Simulation summary

orthorhombic Li<sub>2</sub>CuCoO<sub>4</sub> (space group Imma)
functional: DFT-r2SCAN
total magnetic moment per atom: 0.00 μB per atom

orthorhombic Ta<sub>4</sub>GeC<sub>2</sub> (space group Cmcm)
functional: DFT-r2SCAN
total magnetic moment per atom: 0.00 μB per atom

orthorhombic Sr<sub>2</sub>Ti<sub>3</sub>O<sub>8</sub> (space group Cmmm)
functional: DFT-HSE06
total magnetic moment per atom: 0.00 μB per atom

ScInN2 (space group Pmc21)
functional: DFT-r2SCAN
total magnetic moment per atom: 0.00 μB per atom

Sr2La2O5 (space group Cmcm)
functional: PBE0
total magnetic moment per atom: 0.00 μB per atom

trigonal Ba<sub>4</sub>Ta<sub>2</sub>O<sub>9</sub> (space group P-3c1)
functional: DFT-r2SCAN
total magnetic moment per atom: 0.00 μB per atom

alpha-Hf<sub>2</sub>O(PO<sub>4</sub>)<sub>2</sub>
functional: DFT-r2SCAN
total magnetic moment per atom: 0.00 μB per atom

rhombohedral ordered Sn<sub>0.75</sub>Ge<sub>0.25</sub>Te (space group R3m)
functional: r²SCAN+rVV10
total magnetic moment per atom: 0.00 μB per atom

hexagonal Ta<sub>3</sub>SiC<sub>2</sub> (space group P6<sub>3</sub>/mmc)
functional: DFT-r2SCAN
total magnetic moment per atom: 0.00 μB per atom

ZnZrNb2O8 (space group P2)
functional: r²SCAN+rVV10
total magnetic moment per atom: 0.00 μB per atom

hexagonal LaHBr<sub>2</sub> (space group P6<sub>3</sub>/mmc)
functional: HSE06+D3
total magnetic moment per atom: 0.00 μB per atom

ZrPdSn (space group F-43m)
functional: DFT-r2SCAN
total magnetic moment per atom: 0.00 μB per atom

rhombohedral FeCo<sub>5</sub>Ga<sub>2</sub> (space group R-3m)
functional: DFT-r2SCAN
total magnetic moment per atom: 1.35 μB per atom

BaAg2SnS4 (space group I222)
functional: r²SCANh
total magnetic moment per atom: 0.00 μB per atom

tetragonal Al<sub>2</sub>WO<sub>6</sub> (space group P4<sub>2</sub>/mnm)
functional: DFT-HSE06
total magnetic moment per atom: 0.00 μB per atom

RbSbBrF3 (space group P-1)
functional: r²SCAN+rVV10
total magnetic moment per atom: 0.00 μB per atom